DFT results

4H-SiC in #186, nearest-neighbor P_Si–C_i pair, 4H polytype, charge 0, spin 1/2, on the hexagonal site of Si, about Cs symmetry, nucleus: C with 1 P at 1.80 Å and 3 Si at 1.88 to 1.93 Å, 2.84 Å from the atom with the most spin, mean of 2 alike by DD-PBE0 on HSE06 geometries => isotropic ¹³C hyperfine coupling a 32.3 MHz, axial ¹³C hyperfine coupling b (A∥ = a + 2b) 2.92 MHz, net spin on the atom (in its Voronoi cell) 0.030 electrons
tricarbonyl(1,3-cyclohexadiene)ruthenium adsorbed on bare monoclinic WO3(001), molecular adsorbate, areal density 0.92 nm⁻² by r2SCAN+rVV10 => net Bader charge on the adsorbate 0.05 e, vacuum level shift on adsorption -1.15 eV